DFT results

SiBr2 adsorbed on Mo(111) was studied in r2SCAN+rVV10//rev-vdW-DF2 (remark: the same calculation in rev-vdW-DF2 missed its lab check on binding energies), where its Gibbs adsorption energy within the harmonic approximation at 200 °C and 10 Pa equals -2.85 eV, its Gibbs adsorption energy within the harmonic approximation at 300 °C and 10 Pa equals -2.59 eV and its Gibbs adsorption energy within the harmonic approximation at 400 °C and 10 Pa equals -2.33 eV.
SiF3I adsorbed on Si-terminated C49-TiSi2(021) (axes a < c < b) was studied in optB88-vdW//rev-vdW-DF2 (remark: the same calculation in rev-vdW-DF2 missed its lab check on binding energies), where its Gibbs adsorption energy within the harmonic approximation at 200 °C and 10 Pa equals 0.83 eV, its Gibbs adsorption energy within the harmonic approximation at 300 °C and 10 Pa equals 1.07 eV and its Gibbs adsorption energy within the harmonic approximation at 400 °C and 10 Pa equals 1.31 eV.
HCl adsorbed on Ni-terminated δ-Ni2Si(100) (axes b < a < c) was studied in rev-vdW-DF2 (remark: this method missed its lab check on binding energies; some starts fell apart, so it may be short-lived), where its Gibbs adsorption energy within the harmonic approximation at 200 °C and 10 Pa equals 0.50 eV, its Gibbs adsorption energy within the harmonic approximation at 300 °C and 10 Pa equals 0.70 eV and its Gibbs adsorption energy within the harmonic approximation at 400 °C and 10 Pa equals 0.89 eV.
Within r2SCAN+rVV10//rev-vdW-DF2, SiF3N(CH3)2 adsorbed on Si-terminated hexagonal MoSi2(10-11) (remark: the same calculation in rev-vdW-DF2 missed its lab check on binding energies) is found to have a Gibbs adsorption energy within the harmonic approximation at 200 °C and 10 Pa of 0.74 eV, a Gibbs adsorption energy within the harmonic approximation at 300 °C and 10 Pa of 1.00 eV and a Gibbs adsorption energy within the harmonic approximation at 400 °C and 10 Pa of 1.25 eV.
Within r2SCAN+rVV10//rev-vdW-DF2, C2H4 on Ru(0001) (remark: the same calculation in rev-vdW-DF2 missed its lab check on binding energies) is found to have a Gibbs adsorption energy within the harmonic approximation at 200 °C and 10 Pa of -0.53 eV, a Gibbs adsorption energy within the harmonic approximation at 300 °C and 10 Pa of -0.27 eV and a Gibbs adsorption energy within the harmonic approximation at 400 °C and 10 Pa of -0.02 eV.
CH3F on the γ-TiAl(110) surface terminated by Al was studied in rev-vdW-DF2 (remark: this method missed its lab check on binding energies), where its Gibbs adsorption energy within the harmonic approximation at 200 °C and 10 Pa equals 0.76 eV, its Gibbs adsorption energy within the harmonic approximation at 300 °C and 10 Pa equals 0.96 eV and its Gibbs adsorption energy within the harmonic approximation at 400 °C and 10 Pa equals 1.15 eV.
Within rev-vdW-DF2, CH3NC(CH3)NCH2 adsorbed on Rh(111) (remark: this method missed its lab check on binding energies) is found to have a Gibbs adsorption energy within the harmonic approximation at 200 °C and 10 Pa of -1.56 eV, a Gibbs adsorption energy within the harmonic approximation at 300 °C and 10 Pa of -1.27 eV and a Gibbs adsorption energy within the harmonic approximation at 400 °C and 10 Pa of -0.97 eV.
CH3F on Ir(211) was studied in rev-vdW-DF2 (remark: this method missed its lab check on binding energies), where its Gibbs adsorption energy within the harmonic approximation at 200 °C and 10 Pa equals 0.69 eV, its Gibbs adsorption energy within the harmonic approximation at 300 °C and 10 Pa equals 0.89 eV and its Gibbs adsorption energy within the harmonic approximation at 400 °C and 10 Pa equals 1.09 eV.
Within r2SCAN+rVV10//rev-vdW-DF2, CH3OH adsorbed on the Si-terminated CoSi2(111) surface (remark: the same calculation in rev-vdW-DF2 missed its lab check on binding energies) is found to have a Gibbs adsorption energy within the harmonic approximation at 200 °C and 10 Pa of 0.48 eV, a Gibbs adsorption energy within the harmonic approximation at 300 °C and 10 Pa of 0.72 eV and a Gibbs adsorption energy within the harmonic approximation at 400 °C and 10 Pa of 0.94 eV.
Within rev-vdW-DF2, HiPr-amd adsorbed on Co/Si-terminated CoSi(100) (HiPr-amd: N,N'-diisopropylacetamidine) (remark: this method missed its lab check on binding energies) is found to have a Gibbs adsorption energy within the harmonic approximation at 200 °C and 10 Pa of -0.34 eV, a Gibbs adsorption energy within the harmonic approximation at 300 °C and 10 Pa of -0.01 eV and a Gibbs adsorption energy within the harmonic approximation at 400 °C and 10 Pa of 0.32 eV.
Within rev-vdW-DF2, N2(ads) on PtSi(011) (b < a < c setting) with outermost Si layer (remark: this method missed its lab check on binding energies) is found to have a Gibbs adsorption energy within the harmonic approximation at 200 °C and 10 Pa of 0.76 eV, a Gibbs adsorption energy within the harmonic approximation at 300 °C and 10 Pa of 0.93 eV and a Gibbs adsorption energy within the harmonic approximation at 400 °C and 10 Pa of 1.10 eV.
AlCl adsorbed on the Al-terminated Al3Ti(110) surface was studied in optB88-vdW//rev-vdW-DF2 (remark: the same calculation in rev-vdW-DF2 missed its lab check on binding energies), where its Gibbs adsorption energy within the harmonic approximation at 200 °C and 10 Pa equals -0.82 eV, its Gibbs adsorption energy within the harmonic approximation at 300 °C and 10 Pa equals -0.59 eV and its Gibbs adsorption energy within the harmonic approximation at 400 °C and 10 Pa equals -0.37 eV.